crystal & symmetry & case & theory & remark & result \\
\hline
Pb$_{6}$SeTe$_{5}$ & C2/m, monoclinic & (100) plane strained biaxially by +2.4% & GLLB-SC & doubtful & hole mass (harmonic mean over directions) 0.169 m_e \\
beta-Ge$_{3}$N$_{4}$ & - & +1.5% axial strain in the [1$\bar{1}$00] direction & GGA-PBEsol & doubtful & hole mass (harmonic mean over directions) 4.913 m_e \\
matlockite-type SrFCl & - & (001) plane strained biaxially by +1.2% & GGA-PBEsol & doubtful & hole mass (harmonic mean over directions) 1.461 m_e \\
ordered Cd$_{0.5}$Zn$_{0.5}$Te & P$\bar{4}$m2, tetragonal & -0.8% axial strain in the [001] direction & PBEsol+D3(BJ) & - & hole mass (harmonic mean over directions) 0.188 m_e; energy relative to the unstrained cell 0.154 meV/atom; uniaxial stress, positive in tension -0.208 GPa \\
GeBiSb$_{3}$Te$_{7}$ & P3m1, trigonal & - & PW91 & doubtful: the gap is so narrow that the bands may be inverted & hole mass (harmonic mean over directions) 0.062 m_e \\
Zn$_{2}$MgS$_{3}$ & P3m1, trigonal & - & rSCAN & - & hole mass (harmonic mean over directions) 0.488 m_e \\
MgPbF4 & Pmn21 & - & GLLB-SC & doubtful & hole mass (harmonic mean over directions) 2.181 m_e \\
Sn$_{2}$BiKO$_{6}$ & Amm2, orthorhombic & - & GGA-PBE & - & hole mass (harmonic mean over directions) 1.632 m_e \\
Sc2LuAl3O9 & Cmmm & - & GGA-PBE & - & hole mass (harmonic mean over directions) 0.728 m_e \\
Ge2SiN4 & R3m & +1.5% biaxial strain in the (0001) plane & GGA-PBE & - & hole mass (harmonic mean over directions) 0.707 m_e; mean in-plane stress, positive in tension 8.736 GPa \\
ordered SnZr$_{0.5}$Hf$_{0.5}$O$_{3}$ & R3m, rhombohedral & - & GGA-PBEsol & - & hole mass (harmonic mean over directions) 0.892 m_e; shear modulus (Hill average) 50.08 GPa; Young's modulus (Hill average) 132.4 GPa; elastic constant C11 235.7 GPa; elastic constant C12 122.8 GPa \\
C3Sn3N8 & P-6 & at 10 GPa & GGA-PBE & doubtful: the gap is so narrow that the bands may be inverted & hole mass (harmonic mean over directions) 0.898 m_e \\
Sc$_{5}$GaN$_{6}$ & Amm2, orthorhombic & (001) plane strained biaxially by -1% & GGA-PBEsol & - & hole mass (harmonic mean over directions) 0.369 m_e; energy relative to the unstrained cell 2.107 meV/atom; mean in-plane stress, positive in tension -2.538 GPa \\
ordered PbS$_{0.9}$Se$_{0.1}$ & C2/m, monoclinic & - & GGA-PBEsol & doubtful & hole mass (harmonic mean over directions) 0.121 m_e \\
GaLiO$_{2}$ & P4/mmm, tetragonal & +1.6% axial strain in the [001] direction & PW91 & - & hole mass (harmonic mean over directions) 1.167 m_e \\
InAl2GaAs3Sb & P1 & - & r²SCAN & - & hole mass (harmonic mean over directions) 0.166 m_e \\